* CsVCl6 [F-43m]: r2SCAN+SOC computed direct band gap 1.221 eV
* In2PSb [Ima2]: HISS+SOC (remark: doubtful: the gap is so narrow that the bands may be crossed or inverted) computed direct band gap 0.141 eV
* Ba2GaAl4Si3 [P-4m2], neutral Ba-on-Ga antisite, 40-atom cell, from the pure elements: r2SCAN+SOC (remark: doubtful: it includes the strain energy of another functional's geometry) E$_{form}$ 3.59 eV
* Co$_{3}$CuAl$_{4}$ [No. 123], Ga replacing Al (13-fold site), site fraction 1/16: r2SCAN substitution energy E$_{sub}$ 0.64 eV
* ZrPd2Al5 [I4/mmm], (100) surface, 10.2 Å film: r2SCAN γ$_{surf}$ 1.71 J/m^2
* Ta$_{2}$VRu$_{5}$ [No. 55], (100) surface plane, 5.3 Å thick: r2SCAN+SOC (remark: doubtful: it includes the strain energy of another functional's geometry) γ$_{surf}$ 3.12 J/m^2
* Nb$_{2}$RhAu$_{2}$ [No. 71]: PBEsol (remark: without LO-TO splitting) top zone-centre optical mode 210 1/cm
* La$_{2}$ZnGa$_{2}$ [No. 12]: SevenNet-0 (machine-learned potential) lowest q = 0 optical phonon frequency ν$_{opt}$ (minus sign if imaginary) 33.95 1/cm
* CaSnO3 [R-3], (11-20) surface, 11.0 Å film: optB86b-vdW (remark: doubtful: it includes the strain energy of another functional's geometry) γ$_{surf}$ 1.34 J/m^2
* In3AlAs4 [I-42m], S substituting for As, 1 in 16: PBEsol substitution energy E$_{sub}$ -0.10 eV
* Ca2CuAgTe2F2 [P-4m2, #115]: PBEsol energy relative to the composition-weighted average of CaCuTeF and CaAgTeF in their P4/nmm forms 20.88 meV/atom
* Mo$_{3}$WAu$_{8}$ [No. 44]: PBEsol density of states within about 0.4 eV of the Fermi energy 0.802 states/eV per atom, energy relative to the composition-weighted average of MoAu$_{2}$ and WAu$_{2}$ in their Cmcm forms -1.589 meV/atom
* Cd5S3SeTe [Imm2], (100) surface, 8.5 Å film: r2SCAN VBM depth below vacuum 5.57 eV
* Cr$_{3}$MoC$_{2}$ [No. 42]: LAK (remark: doubtful: it includes the strain energy of another functional's geometry) energy relative to the composition-weighted average of Cr$_{2}$C and Mo$_{2}$C in their I4/mcm forms 59.12 meV/atom
* TiV$_{5}$CrMo [No. 71]: PET-OMat-S (machine-learned potential) energy relative to the composition-weighted average of TiV$_{5}$Mo$_{2}$ and TiV$_{5}$Cr$_{2}$ in their I4/mmm forms 8.957 meV/atom
* SrPd$_{2}$Bi [No. 166], Mg replacing Bi, site fraction 1/8: rev-vdW-DF2 (remark: doubtful) density of states within about 0.4 eV of the Fermi energy 0.463 states/eV per atom
* roterbärite (CuPdBiSe$_{3}$), (010) surface plane, 7.9 Å thick: HSE12 computed energy band gap 1.16 eV
* L12 PtNi$_{3}$ [No. 221], Re replacing Pt, site fraction 1/8: r2SCAN+rVV10 substitution energy E$_{sub}$ 1.27 eV
* TiMoC$_{2}$ [No. 166], (10$\bar{1}$0) surface plane, 4.4 Å thick: r2SCAN E$_{vac}$ − E$_{F}$ 4.39 eV
* SrAg$_{3}$Al$_{2}$ [No. 63]: r2SCAN+SOC density of states within about 0.4 eV of the Fermi energy 0.364 states/eV per atom
* InNiSb [F-43m], (110) surface, 6.6 Å film: HSE06 E$_{vac}$ − E$_{F}$ 4.64 eV
* Zr$_{3}$TiGe$_{2}$ [No. 42]: MACE-MPA-0 (machine-learned potential) shear sound speed (polycrystalline) 3.166 km s⁻¹, Debye temperature (elastic) 390.9 K
* MgMoN2 [P63/mmc], Cd substituting for Mg, 1 in 8: PET-OMAD-S+D3(BJ) (machine-learned potential) substitution energy E$_{sub}$ 4.26 eV
* Nb10Mo [C2/m], (001) surface, 18.5 Å film: HSE06 density of states within about 0.2 eV of the Fermi energy 1.032 states/eV per atom
* Hf$_{5}$Sb$_{3}$ [No. 69], neutral Sb-on-Hf antisite (4-fold site), hafnium-rich, 32 atoms/cell: HSE06 (remark: doubtful: it includes the strain energy of another functional's geometry) E$_{form}$ 5.17 eV
* CaRh$_{2}$GaSi [No. 129], (100) surface plane, 4.1 Å thick: HISS computed energy band gap 0.00 eV
* Sc$_{7}$InN$_{8}$ [No. 47], neutral N vacancy defect (site 2 of 5), 32-atom supercell, elemental reference states: HSE06 (remark: doubtful: it includes the strain energy of another functional's geometry) E$_{form}$ 3.90 eV
* Al$_{6}$BAs$_{7}$ [No. 160], Zn replacing Al (site 2 of 6), site fraction 1/24: r2SCAN a 3.928 angstrom, length of lattice vector c 67.98 angstrom, average of the 4 shortest interatomic distances from the doping site 2.435 angstrom, change in average atomic volume -0.144 %
* AgZn$_{2}$AlSe$_{4}$ [No. 121]: HISS electron effective mass m* 0.16 m_e
* Sr2Pt4Ga3Sn [P-4m2], Ge substituting for Sn, 1 in 4: r2SCAN density of states within about 0.4 eV of the Fermi energy 0.459 states/eV per atom
* InGa5AlAs7 [R3m], neutral As vacancy (site 1 of 7), 42-atom cell, from the pure elements: PET-OMat-S (machine-learned potential) (remark: doubtful: the cells may differ in a second way, such as a distortion that only some of them made, so their differences needn't come from the stated change) E$_{form}$ 2.88 eV
* InBiO2 [R-3m], Pb substituting for In, 1 in 7: r2SCAN+rVV10+SOC density of states within about 0.4 eV of the Fermi energy 0.127 states/eV per atom